Calculated properties

crystal, symmetry, functional, result
CaV3O7, Pnma, r²SCAN+U, mean on-site interatomic force constant (IFC) for Ca 121 N/m; mean on-site interatomic force constant (IFC) for V 576 N/m; mean on-site interatomic force constant (IFC) for O 248 N/m
tetragonal As₂LaO₈Y, I4̄, r2SCAN, mean on-site interatomic force constant (IFC) for La 218 N/m; mean on-site interatomic force constant (IFC) for Y 175 N/m; mean on-site interatomic force constant (IFC) for As 748 N/m; mean on-site interatomic force constant (IFC) for O 252 N/m